DFT results

r2SCAN+rVV10 with HSE06 band edges predicts that Co(0001)/ML ZrS₃ (remark: the sheet didn't stay whole; this method failed a lab check: a barrier's change between two contacts, against spectra) has a Schottky barrier Φ_n of 0.153 eV and a Schottky barrier Φ_p of 1.871 eV.
r2SCAN+rVV10 with HSE06 band edges predicts that Tm(0001) [P6₃/mmc]/HfGeTe₄(010) [Cmc2₁] (remark: this method failed a lab check: a barrier's change between two metals on one substrate; 4f levels left out) has a Schottky barrier Φ_n of 0.18 eV and a Schottky barrier Φ_p of 0.47 eV.
r2SCAN+rVV10 with HSE06 band edges predicts that a Ga(010) coating on Al₂O₃(112̄0) (corundum type) has a Schottky barrier Φ_n of 3.20 eV.
r2SCAN with HSE06 band edges predicts that an α-FeSi₂ contact to BeTe(110) (remark: this method failed a lab check: a barrier's change between two contacts on one III–V crystal; this method failed a lab check: a barrier's change between two nitrides or other such compounds on Si or Ge) has a Schottky barrier Φ_n of 1.54 eV and a Schottky barrier Φ_p of 0.87 eV.